PBEsol+DMFT gives a (001) film of calcium magnesium sulfide CaMgS2 (thickness t ≈ 8 Å (ordered-cell indices), Cu substitution at the outermost Mg sites) a largest lasting moment of a d shell in the paramagnet of 0.013 μB, a largest instantaneous moment of a d shell of 0.305 μB and a mass enhancement of the quasiparticles of 1.001.
r2SCAN gives the neutral point defect V_C (site 3 of 3) in titanium tantalum niobium carbide TiTaNb2C3 [No. 160] (simulation box of 28 atoms) a mean outward shift of the defect site's first shell of neighbours of 0.073 Å and a largest shift of a host atom of 0.100 Å.
rev-vdW-DF2 gives the point defect Cd_Au (next to 7 Al) in CoAu3Al6 intermetallic [No. 156] (1 out of 12) (remark: doubtful: it includes the strain energy of another functional's geometry) a substitution energy of 1.99 eV.
HSEsol predicts that a (100)-oriented surface of V2RhGa intermetallic [No. 139] (8.2 Å thin film) has a calculated band gap of 0.00 eV.